Formula	Case	Method	Remark	Quadrupole coupling constant C_Q of ¹¹⁵In [MHz]
low-density non-crystalline InGaZnO4 (mass density 4.75 g/cm³)	In atom (bonded to 5 O at 2.00 to 2.25 Å), quenched sample no. 5, free of defects	HSE06 on r²SCAN geometries	such values missed their lab check, which had only other elements; a learned potential made the glass; the sign means little, as η is near 1	-223